Calculated properties

formula, space group, functional, remark, mixing energy relative to ZrPtSSe3 and ZrPtSTe3 in the Pm structure [meV/atom]
ordered ZrPtSTe1.5Se1.5, Cm, PBEsol, doubtful: it includes the strain energy of another functional's geometry, 13.92